Within binary-encounter-Bethe (BEB) theory on G0W0 levels//ωB97X-D3(BJ), gaseous SnH(NH2)2 (name: diamidohydridotin) (remark: not checked against measurements) is found to have a total electron impact ionisation cross-section at 8 eV of 0.0416 Å², a total electron impact ionisation cross-section at 10 eV of 0.383 Å², a total electron impact ionisation cross-section at 12 eV of 1.10 Å², a total electron impact ionisation cross-section at 15 eV of 2.55 Å², a total electron impact ionisation cross-section at 20 eV of 4.96 Å² and a total electron impact ionisation cross-section at 30 eV of 8.08 Å². A freestanding [110]-oriented nanowire, 0.58 nm in diameter, of Nb-Al compound Nb3Al in Pm-3n (11 atoms per unit cell, composition Al3Nb8) was studied in PBEsol + non-self-consistent spin-orbit coupling on rescaled r2SCAN geometries (remark: partly reconstructed from the ideal cut; functionals differ widely on its moments; run without spin, though it may be magnetic), where its DOS at E_F equals 1.09 states/(eV atom). A complex of antisite P on the In sublattice and a Mg-for-In substitution in InP (indium phosphide) (lowest-energy configuration for each charge state) was studied in hybrid DFT (HSE06), where its P_min (q = -1, E_F at VBM), lowest principal value of the elastic dipole tensor P_ij (P > 0 for expansion) equals -9.8 eV, its middle of the three eigenvalues of the elastic dipole P, charge state q = -1, Fermi level pinned at the VBM, P > 0 for expansion equals -9.4 eV and its largest principal value of the elastic dipole tensor in charge state -1 with the Fermi level at the VBM (positive for lattice expansion) equals -0.1 eV. Within DFT (r2SCAN), Cl substitution for Al at the Al-terminated θ-CuAl2(001) ∥ Ta-terminated WC-type TaN(0001) CSL interface (substitutional on Al (3.2 Å from the interface plane, one solute per 1.08 nm²), 3:15 commensurate cells, misorientation 15°, TaN strains 0.1% and -3.7%) (remark: not checked against measurements; an idealized interface, with no sites tried inside the TaN; the solute relaxes over 1 Å off that site) is found to have a segregation energy E_seg (zero: solute substituting in bulk CuAl2, negative: bound) of -1.53 eV. An In atom (bonded to 6 O; 3.70 Å from the defect) at an O vacancy with one H 2.5 Å away (charge -1; as H on metal; the missing O was bonded to 3 In and 1 Ga; the metals nearest to the vacant site are Ga at 1.6 Å, In at 2.1 Å, In at 2.2 Å, In at 2.4 Å and In at 3.6 Å) in amorphous 10:1:1 indium-gallium-zinc oxide was studied in HSE06 on r2SCAN geometries (remark: such values missed their lab check, which had only other elements; a learned potential made the glass; the structure isn't a minimum in HSE06; metals trap two of the electrons, and in HSE06 such forms are almost never as stable as charge +1), where its ¹¹⁵In nuclear quadrupole coupling constant (C_Q) equals -231 MHz. hfac* + H2O* → Hhfac* + OH* on Rh(100) (Hhfac: hexafluoroacetylacetone (enol), hfac: hexafluoroacetylacetonate) was studied in harmonic transition-state theory on rev-vdW-DF2 (remark: this method missed its lab check on barriers), where its log10(k_rev/s⁻¹) at 300 °C, per site at unit coverages equals 10.0. A Co atom (bonded to 7 C, and to 2 Hf of the surface) of intact adsorbed CoCp(CO)2 on bare m-HfO2(001) surface (surface concentration Γ = 0.95 nm⁻²) was studied in HSE06 ΔSCF on r2SCAN+rVV10 geometries (remark: its lab check passed, but had no case like this; the surface is metastable, as it has a lower form; its calibration, in a metal, may not carry over; a bond of the surface opens; less sure for a transition metal in a compound), where its BE(Co 2p3/2) relative to E_vac of the surface prior to adsorption (single-line experimental calibration) equals 785.23 eV. Within hybrid DFT (HSE06), a complex of a Zn-for-Sn substitution and a F-for-O substitution in tetragonal rutile SnO2 (Q = 0, S = 1/2, point group ~Cs) is found to have an integrated spin density summed over all F sites of 0.00 electrons, an integrated spin density summed over all O sites of 1.02 electrons, an integrated spin density summed over all Sn sites of -0.01 electrons and an integrated spin density summed over all Zn sites of 0.00 electrons. A Mo atom (in C5MoO5; bonded to 5 C, and to N and Si of the surface) of reacted Mo(CO)6 (split into C5MoO5 (on N and Si) and CO (on N and Si)) on bare β-Si3N4(0001) (coverage 0.67 per nm²) was studied in PBEsol ΔSCF on r2SCAN+rVV10 geometries (remark: its lab check passed, but had no case like this; the surface is metastable, as it has a lower form; its calibration, in a metal, may not carry over; other products may be lower; less sure for a transition metal in a compound), where its BE(Mo 3d5/2) relative to E_vac of the surface prior to adsorption (single-line experimental calibration) equals 233.85 eV. A Zn atom (bonded to 3 O; to 4 O without the defect; 2.57 Å from the defect) at an O vacancy (charge +2; the missing O was bonded to 1 Ga and 3 Zn; nearest metals Ga at 2.1 Å, Zn at 2.4 Å, Zn at 2.4 Å, Zn at 2.6 Å and Zn at 3.3 Å) in amorphous Ga-Zn oxide (Ga:Zn = 1:2) was studied in LAK on r2SCAN geometries (remark: such values missed their lab check; a learned potential made the glass; includes a lasting rearrangement of the glass), where its C_Q (e²qQ/h) of ⁶⁷Zn equals 53.6 MHz. Within RPBE, Al-site Ru at the commensurate NiAl(110)/TaN(0001) heterointerface, with TaN in the WC structure type and Ta-terminated (one solute atom per 1.51 nm², with TaN strained 1.5% and -0.6% to fit a 13:20 surface-cell match at 16.1° rotation) (remark: the same calculation in r2SCAN missed its lab check; an idealized interface, with no sites tried inside the TaN; the conductor would break within itself first) is found to have a Rice-Wang change in work of separation per solute atom, solute on the TaN fracture surface (negative if embrittling) of 1.28 eV. Within DFT (LDA), Ca and Sn co-doped wurtzite GaN (25% and 25% of cation sites, respectively) (0 GPa, one Ga24Ca12Sn12N48 quasirandom supercell, spatially uniform +P to −P switching through P6_3/mmc) (remark: not checked against measurements) is found to have an activation barrier for ferroelectric switching of 213.8 meV per formula unit and a total energy change on polarization reversal with the dopant configuration frozen of 1.3 meV per formula unit. Within r2SCAN+rVV10//rev-vdW-DF2, Si2H6 adsorbed on Mo(321) with an I precoverage of 6.3 nm⁻² (surface cell area 1.11 nm²) (remark: the same calculation in rev-vdW-DF2 missed its lab check on clean surfaces; the layer rearranges into a higher form than its reference, and a lower one may exist; an adsorbate has partly split; an adsorbed state may be short-lived; it may split as it lands) is found to have a binding energy to the surface (negative if bound) of -1.91 eV and a shift in adsorption energy vs. the clean surface (positive if weaker) of 1.26 eV. Within DFT (r2SCAN), Sn-doped GaP (F-43m, 6.25% of Ga sites substituted, 1.5×10²¹ cm⁻³) (neutral dopants on a regular lattice, r2SCAN cell of the dopant-free crystal, SOC off) (remark: not checked against measurements) is found to have a number of delocalised electrons contributed per dopant of 1. a free-standing (-111) slab of monoclinic (P21/c) HfO2 with 6 cation layers (2 H2O per side, doping 2 Al_Hf and 1 V_O per 44 Å² cell, dopants far from both faces in the middle layers) was studied in LDA on r2SCAN+rVV10 geometries (remark: not checked against measurements; sensitive to the arrangement of H), where its absolute value of the change in the vacuum potential jump on dopant incorporation equals 0.04 eV. Within DFT (r2SCAN), a Ga atom (bonded to 4 O; 3.61 Å from the defect) at an O vacancy (charge 0; the missing O was bonded to 1 In and 2 Ga; nearest metals Ga at 1.5 Å, Ga at 1.8 Å, In at 2.9 Å, In at 2.9 Å and Zn at 3.2 Å) in amorphous In-Ga-Zn oxide (In:Ga:Zn = 1:2:1) (remark: such values missed their lab check; a learned potential made the glass) is found to have a ⁷¹Ga C_Q of 16.3 MHz and an asymmetry parameter η of the electric field gradient tensor of 0.60. F randomly substituted for W in W in Im-3m (defect-to-lattice-site ratio 3.0:100, frozen ions, orientationally averaged) was studied in r2SCAN + Kubo-Greenwood on PBEsol geometries (remark: spin-orbit coupling, which is left out, would probably raise it; many defects may have changed form on relaxing), where its residual (zero-temperature) resistivity equals 42.9 μΩ cm and its ρ_res/c (c = defect concentration) equals 14 μΩ cm per % of sites. The etch step *ZrBr + HBr(g) → *ZrBr-Br + H (on 1 O), where Br is shared with Zr (HBr splitting its H-Br bond; once the site has reacted with 1 HBr) on bare monoclinic ZrO2(001) (1.07 nm² cell) was studied in transition-state theory on r2SCAN+rVV10 (remark: not checked against measurements; a lower path may exist; the saddle may be that of another motion; the surface is metastable, as it has a lower form), where its log₁₀ of the surface reaction rate constant k (s⁻¹) from the adsorbed state at 25 °C equals 9.2, its log₁₀ of the surface reaction rate constant k (s⁻¹) from the adsorbed state at 250 °C equals 10.8 and its log₁₀ of the surface reaction rate constant k (s⁻¹) from the adsorbed state at 600 °C equals 11.7. A Zn atom (with a share of the trapped electrons; neighbours O at 1.94, 1.97 and 2.01 Å; nearest metal In at 2.88 Å; 4.53 Å from the defect) at interstitial H (charge -1; as a hydroxyl; nearest metals Zn at 2.5 Å, In at 2.7 Å, In at 2.9 Å, In at 2.9 Å and In at 3.1 Å) in indium zinc oxide (amorphous, 5 In per 1 Zn) was studied in DFT (r2SCAN) (remark: not checked against measurements; a learned potential made the glass; it may ionize in a larger cell; metals trap two of the electrons, and in HSE06 such forms are almost never as stable as charge +1; includes a lasting rearrangement of the glass; without the cell's charged background, about 0.2 eV higher per unit of positive charge; with the core hole its sign may differ), where its initial-state zinc 1s core-electron binding energy minus its mean value in the film without defects equals 0.75 eV and its Zn 1s binding energy shift without final-state effects, relative to the same atom in the absence of the defect equals 0.50 eV. the Cu-Al compound CuAl2 in I4/mcm (C16 crystal, shear plane (110), shear direction [001], cell otherwise free to relax) was studied in RPBE, where its shear stress based on instantaneous area at a shear strain γ of 21% equals 5.92 GPa. the vapor-phase conversion of BBr3 and SiH2I2 into BBr2I and SiH2BrI by exchange of ligands was studied in transition-state theory with Eckart tunneling on CCSD(T)//ωB97X-D3(BJ) (remark: not checked against measurements; its basis overbinds saddles with such heavy atoms, so the barrier is probably too low), where its log10 k_HPL at 100 °C (k in cm³/molecule/s) equals -30.7, its log10 k_HPL at 200 °C (k in cm³/molecule/s) equals -27.5, its log10 k_HPL at 300 °C (k in cm³/molecule/s) equals -25.3 and its log10 k_HPL at 400 °C (k in cm³/molecule/s) equals -23.8. ZnO (zinc oxide) in P6_3mc (hexagonal wurtzite, hydrostatic pressure held at 8 GPa, shear in the (0001)[1-100] system, other stresses kept at their hydrostatic values, stress and strain zeroed after pressurization) was studied in DFT (r2SCAN) (remark: on a k-mesh that may miss the band edges), where its calculated energy gap E_g at a shearing strain of 35% equals 1.23 eV. A Cl atom (in Cl2HSi; bonded to Si, and to Ga of the surface) of reacted SiHCl3 (split into Cl2HSi (on Ga and N) and Cl (on Ga)) on clean GaN(10-10) slab (surface concentration Γ = 1.01 nm⁻²) was studied in PBEsol ΔSCF on r2SCAN+rVV10 geometries (remark: not checked against measurements; other products may be lower), where its Cl 2p3/2 BE shift (reference: Cl attached to Si in SiHCl3 vapor) equals -1.33 eV. the reaction Co(CH2CHCH2)(CO)3* → Co(CH2CHCH)(CO)3* + H* on Si-terminated CoSi2(111) precovered with 6.1 I per nm² (1.49 nm² cell) was studied in RPBE//rev-vdW-DF2 (remark: the barrier may be far too high, as the path may not begin at the reactant's lowest pose; the layer rearranges into a higher form than its reference, and a lower one may exist; the search may have missed a lower arrangement of the layer), where its E_TS relative to the gas-phase reactant equals 3.01 eV.